Within PET-OMat-S (machine-learned potential), MgIn2TiN4 [P-6m2] is found to have an arithmetic mean of the Voigt and Reuss shear moduli of 46.36 GPa, a polycrystalline Young's modulus (Hill) of 125.0 GPa, a c11 of 219.1 GPa, a c12 of 169.8 GPa, a c13 of 85.52 GPa and a c33 of 165.4 GPa.